Task: estimate the HSE06 with spin-orbit coupling result for BiTeI in P3m1.
Answer: Rashba spin-orbit coupling parameter at the top of the valence band in HSE06 3.08 eV Å, overall single-axis fraction of the CBM spin texture (HSE06) 50 %, difference between the minimum direct gap and the fundamental gap (HSE06+SOC) 0.01 eV, overall weight of one spin axis in the VB-edge spin texture with the HSE06 hybrid functional 50 % and valley splitting energy at the top of the valence band with the HSE06 hybrid functional 0.000 meV

Q: What does r2SCAN give for PtGeO4 in P2/m?
A: The theoretical density is 9.08 g/cm^3, the energy above the convex hull of competing phases is 41 meV per atom and the cohesive energy of the solid is 4.67 eV per atom.

Q: What does r2SCAN give for TiCuHg2 in F-43m?
A: The formation enthalpy is 0.15 eV per atom.

Q: What does the Wannier-Mott model (on r²SCAN's masses and permittivity) give for KSr2SbS4 in Cm?
A: The effective Bohr radius of the Mott-Wannier exciton is 11.5 angstrom and the exciton binding energy in the hydrogenic Wannier model is 0.131 eV.

Q: What does r2SCAN give for ScTaS4 in P2 (remark: without LO-TO splitting)?
A: The highest-frequency Γ mode without LO–TO splitting is 376 1/cm.

Q: What does r2SCAN give for Rb3Ga5Al4 in I-4m2?
A: The computed Kane energy at the minimum direct band gap is 0.20 eV and the computed absorption onset relative to the band gap is 0.18 eV.

Task: estimate the r2SCAN result for lithium tetrahydroborate in F-43m.
Answer: theoretical density 0.73 g/cm^3, energy above the convex hull of competing phases 64 meV per atom and cohesive energy of the solid 3.16 eV per atom
In the lab, LiBH4 (orthorhombic, Pnma) shows a density of 0.66 g/cm³.

Q: What does PET-OMat, anharmonic (SCPH), on a structure that the potential relaxed and DFT didn't give for AgPr3Cu2Cl12 in P-6 (temperature: 300)?
A: The lowest static phonon frequency in the supercell at 300 K (SCPH, machine-learned potential) is 30 1/cm, the static frequency of the softest cell-doubling mode at 300 K (SCPH, machine-learned potential) is 30 1/cm, the lowest static optical phonon frequency at Γ, if that mode is polar (SCPH, ML potential, 300 K) is 34 1/cm, the degree of anharmonicity at 300 K with zero-point vibrations included (SCPH, ML potential) is 0.35, the vibrational contribution to the free energy at 300 K by SCPH with a machine-learned force field (MLFF) is -38.5 meV per atom and the lowest temperature of dynamical stability from SCPH with an MLIP is 0.0 K.

Q: What does a learned potential, quasi-harmonic to first order, on a structure that the potential relaxed and DFT didn't give for Mg2CoMoO6 in R3?
A: The MLIP-predicted c-axis CTE at 300 K is 10.6 ×10⁻⁶ K⁻¹.

Q: What does r2SCAN give for CsIrH3 in P63/mmc?
A: The theoretical density is 6.17 g/cm^3, the energy above the convex hull of competing phases is 152 meV per atom, the cohesive energy of the solid is 3.18 eV per atom and the electronic DOS g(EF) is 0.18 per eV per atom.

Task: estimate the Boltzmann equation in PET-MAD, on a structure that the potential relaxed and DFT didn't result for La3BN3F3 in P63/m (temperature: 300).
Answer: mean LTC at 300 K (phonon Boltzmann equation, machine-learned force field) 4.19 W/m·K, highest principal lattice thermal conductivity at 300 K from the Peierls–Boltzmann equation with a machine-learned force field 6.39 W/m·K, lattice contribution to the thermal conductivity at 300 K, minimized over direction (Boltzmann equation, ML interatomic potential) 3.09 W/m·K, max/min LTC anisotropy at 300 K (MLIP-BTE) 2.07, κL,avg (300 K, isotopically pure, BTE, MLIP) 4.22 W/m·K and mean relative phonon linewidth at 300 K (BTE, machine-learning potential) 1.6 %

Task: estimate the HSE06 result for Ga3IrS3 in Cm.
Answer: computed band-gap energy 2.56 eV

Q: What does r²SCAN+rVV10 give for LiSr(CO3)F in P-6?
A: The formation enthalpy is -2.65 eV per atom.

Q: What does linear response in PBEsol give for LuHf2Nb3In2 in P4/mmm?
A: The λ is 0.76.

Q: What does r2SCAN give for HfZrCu in Ima2?
A: The theoretical density is 9.87 g/cm^3, the cohesive energy of the solid is 5.41 eV per atom and the electronic DOS g(EF) is 1.228 per eV per atom.

Task: estimate the r2SCAN result for ThTiO4 in I41/a.
Answer: maximum phonon frequency ω_max at the Gamma point (no NAC) 755 1/cm, position of the strongest Raman peak between 120 and 400 cm⁻¹ 314 1/cm, Raman efficiency of the most intense line between 120 and 400 cm⁻¹ 269.6 10⁻⁹ per cm and steradian, total Raman dS/dΩ (non-LO modes, 120–400 cm⁻¹) 847.4 10⁻⁹ per cm and steradian and area of the most intense Raman band in the 120–400 cm⁻¹ range as a percentage of the full-spectrum area 21 %